{"compound": "missing O atom with 2 F atoms added, near the boundary of amorphous La2O3 on amorphous SiO2", "system": "distance from interface 1 into the amorphous La2O3: 0.5 Å", "method": "r²SCAN", "remark": "one site in one model; not checked against measurements", "binding energy against dissociation into 2 free F atoms (positive = bound), with charge 0 conserved [eV]": 12.24, "energy released on binding 2 free F atoms, for E_F at mid-gap of amorphous La2O3 [eV]": 12.24, "E_bind(2 F) referenced to free atoms, positive for binding, at E_F = E_C of a-La2O3 [eV]": 13.88}
{"compound": "O vacancy with added 2 F near the interface of amorphous Al2O3 on SnO(001)", "system": "distance from interface 1 into the amorphous Al2O3: 1.1 Å", "method": "HSE06+D3(BJ)", "remark": "one site in one model; not checked against measurements", "binding energy against dissociation into 2 free F atoms (positive = bound), with charge 0 conserved [eV]": 12.36, "binding energy of 2 F atoms with respect to free atoms, positive for bound, Fermi level at the SnO valence-band edge [eV]": 12.36, "binding energy relative to 2 free F atoms (positive if bound), Fermi level at mid-gap of SnO [eV]": 12.36, "binding energy relative to 2 free F atoms (positive if bound), Fermi level at the CBM of SnO [eV]": 12.36}